{"formula": "amorphous HfO2 on monolayer MoS2", "case": "Cl on S's site with added H (charge 0; spin moment 2 μB; 0.5 Å into the monolayer MoS2 from the interface; nearest its centre are Cl at 1.3 Å, H at 1.3 Å and O at 1.9 Å) in a stack", "xc": "PBEsol on HSE06+D3(BJ) geometries", "remark": "atoms' shifts narrowly missed their lab check; one small model of the interface", "initial-state S 2p binding-energy shift caused by the defect (one atom 4.2 Å from the defect's centre, the lower in value of 2 sorts there) [eV]": -0.32, "initial-state S 2p binding-energy shift caused by the defect (one atom 4.2 Å from the defect's centre, the higher in value of 2 sorts there) [eV]": -0.25, "initial-state O 1s binding-energy shift caused by the defect (one atom 4.3 Å from the defect's centre) [eV]": 0.23, "initial-state S 2p binding-energy shift caused by the defect (one atom 4.4 Å from the defect's centre) [eV]": -0.29, "initial-state O 1s binding-energy shift caused by the defect (one atom 4.5 Å from the defect's centre) [eV]": 0.16}